C14H12N2O6Zn (C2/c) by r²SCAN+rVV10 shifted to the HSE06 gap => threshold energy for direct absorption of 1 per micrometer 3.56 eV, calculated excess of the optical onset over the energy gap 0.43 eV, threshold energy for direct absorption of 10 per micrometer 3.58 eV, optical absorption coefficient for vertical transitions at a wavelength of 589 nm 0.00 per μm, theoretical maximum power conversion efficiency of a 0.5 μm thick solar cell from direct absorption 1.5 %
Cl$_{6}$Na$_{3}$Tl (C2, No. 5) by r²SCAN+rVV10 shifted to the HSE06 gap => threshold energy for direct absorption of 1 per micrometer 3.89 eV, calculated excess of the optical onset over the energy gap 0.18 eV, threshold energy for direct absorption of 10 per micrometer 4.04 eV, optical absorption coefficient for vertical transitions at a wavelength of 589 nm 0.00 per μm, theoretical maximum power conversion efficiency of a 0.5 μm thick solar cell from direct absorption 0.1 %
CrF$_{6}$InSb (P1, No. 1) by r²SCAN+U+rVV10 shifted to the HSE06 gap => threshold energy for direct absorption of 1 per micrometer 3.65 eV, calculated excess of the optical onset over the energy gap 0.31 eV, threshold energy for direct absorption of 10 per micrometer 4.00 eV, optical absorption coefficient for vertical transitions at a wavelength of 589 nm 0.00 per μm, theoretical maximum power conversion efficiency of a 0.5 μm thick solar cell from direct absorption 0.6 %
Ca$_{2}$K$_{3}$S$_{6}$U (C2/m, No. 12) by r²SCAN+rVV10 shifted to the HSE06 gap => threshold energy for direct absorption of 1 per micrometer 3.72 eV, calculated excess of the optical onset over the energy gap 0.75 eV, threshold energy for direct absorption of 10 per micrometer 3.92 eV, optical absorption coefficient for vertical transitions at a wavelength of 589 nm 0.00 per μm, theoretical maximum power conversion efficiency of a 0.5 μm thick solar cell from direct absorption 1.1 %
Mg$_{3}$MnO$_{4}$ (I4/mmm, No. 139) by r²SCAN+U shifted to the HSE06 gap => threshold energy for direct absorption of 1 per micrometer 4.78 eV, calculated excess of the optical onset over the energy gap 1.06 eV, threshold energy for direct absorption of 10 per micrometer 6.20 eV, optical absorption coefficient for vertical transitions at a wavelength of 589 nm 0.00 per μm, theoretical maximum power conversion efficiency of a 0.5 μm thick solar cell from direct absorption 0.0 %
CaCl$_{8}$Pu$_{2}$ (C2/m, No. 12) by r²SCAN+rVV10 shifted to the HSE06 gap => threshold energy for direct absorption of 1 per micrometer 3.81 eV, calculated excess of the optical onset over the energy gap 0.35 eV, threshold energy for direct absorption of 10 per micrometer 5.49 eV, optical absorption coefficient for vertical transitions at a wavelength of 589 nm 0.00 per μm, theoretical maximum power conversion efficiency of a 0.5 μm thick solar cell from direct absorption 0.3 %
Br$_{4}$Cs$_{2}$F$_{2}$Th (C2/m, No. 12) by r²SCAN+rVV10 shifted to the HSE06 gap => threshold energy for direct absorption of 1 per micrometer 5.68 eV, calculated excess of the optical onset over the energy gap 0.36 eV, threshold energy for direct absorption of 10 per micrometer 5.87 eV, optical absorption coefficient for vertical transitions at a wavelength of 589 nm 0.00 per μm, theoretical maximum power conversion efficiency of a 0.5 μm thick solar cell from direct absorption 0.0 %
CoFrO$_{2}$ (Cmcm, No. 63) by r²SCAN+U shifted to the HSE06 gap => threshold energy for direct absorption of 1 per micrometer 3.82 eV, calculated excess of the optical onset over the energy gap 0.05 eV, threshold energy for direct absorption of 10 per micrometer 3.87 eV, optical absorption coefficient for vertical transitions at a wavelength of 589 nm 0.00 per μm, theoretical maximum power conversion efficiency of a 0.5 μm thick solar cell from direct absorption 0.2 %